crystal & symmetry & case & method & remark & result \\
\hline
Sn2TiSe4S2 & C2/m & - & r2SCAN+D3(BJ) & - & formation energy per atom -0.7 eV atom⁻¹ \\
CaCuO2 & P4/mmm & - & DFT-r2SCAN & - & ab-plane electron-phonon resistivity at room temperature 4.310 μΩ-cm; phonon-induced electrical resistivity in the c direction at room temperature 264.8 μΩ-cm; dimensionless electron–phonon coupling λ$_{el}$-ph 0.116; mean free path of electrons at room temperature 31.68 nm \\
Ra2LaPO6 & Fm-3m & - & SOGGA & - & lowest zone-center optical phonon frequency (negative if imaginary) 97.28 1/cm; average ε$_∞$ 4.734; static refractive index n(0) averaged over directions 2.176; optical anisotropy Δn (n$_e$ − n$_o$) 0.000 \\
Hf$_2$WGa$_3$ & R-3m, No. 166 & - & DFT-HSE06 & - & average volume per atom 17 Å³ per atom \\
ZrSn$_2$N$_4$ & R3m, No. 160 & - & DFT-PBEsol & without LO-TO splitting & ω$_{max}$(Γ) 767 1/cm \\
2H delafossite YCuO$_2$ & - & +1% biaxial strain in the (0001) plane & AM05 & - & average volume per atom 15 Å³ per atom \\
wurtzite MgSe & - & +0.75% uniaxial strain along [1-100] & DFT-PBEsol & without LO-TO splitting & ω$_{max}$(Γ) 286 1/cm \\
ScAl$_4$As$_5$ & I-4, No. 82 & - & GFN1-xTB (tight binding) & - & c$_{11}$ 64.46 GPa; c$_{12}$ 81.27 GPa; c$_{13}$ 72.13 GPa; c$_{33}$ 88.14 GPa; c$_{44}$ 5.78 GPa \\
Pb$_2$CdSnSe$_4$ & R3m, No. 160 & +1.6% uniaxial strain along [0001] & DFT-PBEsol & without LO-TO splitting & ω$_{max}$(Γ) 157 1/cm \\
V4CrFe & P4/mmm & +2% biaxial strain in the (001) plane, other dimensions held & DFT-PBEsol & without LO-TO splitting & ω$_{max}$(Γ) 323 1/cm \\
Ba$_2$MgCd$_3$Sb$_4$ & C222, No. 21 & - & SCAN & doubtful: it includes the strain energy of another functional's geometry & mixing energy relative to BaMg$_2$Sb$_2$ and BaCd$_2$Sb$_2$ in the I4/mmm structure -6.849 meV per atom \\
SrCa$_2$Te$_3$ & Immm, No. 71 & - & DFT-PBEsol & - & average volume per atom 33 Å³ per atom \\
Nb$_2$W$_2$CN$_3$ & P3m1, No. 156 & - & DFT-r2SCAN & - & room-temperature resistivity 20 μΩ-cm \\
ordered InP$_{0.5}$As$_{0.5}$ & I-42d, No. 122 & - & PET-OMAD-S (machine-learned potential) & - & formation energy per atom -0.2 eV atom⁻¹ \\
BaZnAsH & P3m1, No. 156 & on the lattice of BaZnPH & DFT-r2SCAN & - & ⟨d$_{NN}$⟩ 2.102 Å; As-site bond length averaged over the 3 nearest neighbours 2.481 Å \\
Ag$_2$CdSnS$_4$ & Pm, No. 6 & - & HSE12s & - & calculated minimum direct band gap 0.492 eV \\
Ca2La2CuAgP4 & Cm & - & MACE-MPA-0 (machine-learned potential) & - & average volume per atom 25 Å³ per atom \\
Ca$_3$YLu$_2$Ir$_6$ & Cmmm, No. 65 & - & PET-OMat-S (machine-learned potential) & - & bulk elastic modulus 101 GPa \\
CsBe$_2$Cl$_5$ & C2, No. 5 & - & DFT-PBEsol & - & static ε$_r$ 6 \\
CsKOsO$_4$ & I-4, No. 82 & - & DFT-HSE06 & - & lowest zone-center optical phonon frequency (negative if imaginary) 57.07 1/cm \\
Ag2TlGaSSe3 & P1 & - & DFT-PBEsol & - & formation energy per atom -0.3 eV atom⁻¹ \\
ZrRuFeGe & F-43m & - & DFT-PBEsol & - & average volume per atom 14 Å³ per atom \\
InRh$_2$NiC & P4/mmm, No. 123 & - & vdW-DF-cx & - & average volume per atom 13 Å³ per atom \\
Pb$_2$BO$_3$Br & P321, No. 150 & - & optB88-vdW & - & hole effective mass m$_h$* harmonically averaged over directions 1.087 m_e \\